{"formula": "monoclinic ordered Sb2S0.5SeTe1.5", "sg": "Cm", "case": "2D slab, 3-layer", "xc": "PBE+D3(BJ)", "cleaving energy [J/m2]": 0.49}
{"formula": "LaYGeI2", "sg": "R3m", "case": "sheet, 1 layer", "xc": "PBE+D3(BJ)", "cleaving energy [J/m2]": 0.25}
{"formula": "PbZrS2F2", "sg": "P4mm", "case": "sheet, 3 layers", "xc": "PBE+D3(BJ)", "cleaving energy [J/m2]": 1.19}
{"formula": "ε-indium(II) selenide", "case": "2D slab, thickness 1 layer", "xc": "PBE+D3(BJ)", "cleaving energy [J/m2]": 0.31}
{"formula": "1T-HfS2", "sg": "P-3m1", "case": "sheet, 2 layers", "xc": "DFT (LDA)", "cleaving energy [J/m2]": 0.20}
{"formula": "trigonal ordered PtSe1.5Te0.5", "sg": "P3m1", "case": "2D slab, thickness 1 layer", "xc": "PBE+D3(BJ)", "cleaving energy [J/m2]": 0.81}
{"formula": "Janus PtSSe", "sg": "P3m1", "case": "2D slab, 2-layer", "xc": "PBE+D3(BJ)", "cleaving energy [J/m2]": 0.72}
{"formula": "CdCl2", "sg": "R-3m", "case": "sheet, 3 layers", "xc": "PBEsol+D3", "cleaving energy [J/m2]": 0.30}
{"formula": "monoclinic ordered GeS0.5Se0.5", "sg": "P21/m", "case": "2D slab, 2-layer", "xc": "rev-vdW-DF2", "remark": "doubtful", "cleaving energy [J/m2]": 0.47}
{"formula": "monoclinic ZrPtSb2Br2", "sg": "Pm", "case": "2D slab, thickness 1 layer", "xc": "rVV10", "remark": "doubtful: the cells may differ in a second way, such as a distortion that only some of them made, so their differences needn't come from the stated change", "cleaving energy [J/m2]": 0.16}
{"formula": "tetragonal YOI (yttrium oxide iodide)", "sg": "P4/nmm", "case": "2D slab, 3-layer", "xc": "SevenNet-l3i5+D3(BJ) (machine-learned potential)", "cleaving energy [J/m2]": 0.29}
{"formula": "monoclinic ThTe2I2", "sg": "C2/m", "case": "2D slab, 2-layer", "xc": "PET-OMat-S+D3(BJ) (machine-learned potential)", "cleaving energy [J/m2]": 0.30}